cubic NbNiSn(110) surface (F4̄3m), 10.5-Å-thick slab by mBEEF -> DOS within ~0.2 eV of EF 0.481 states/eV per atom
monoclinic Ca₂Pd₃Sb₂ (C2/m) by HISS -> DOS within ~0.2 eV of EF 0.313 states/eV per atom